Calculated properties

formula, space group, method, calculated band gap [eV]
Mo3NP, Cmcm, HSE06, 0.00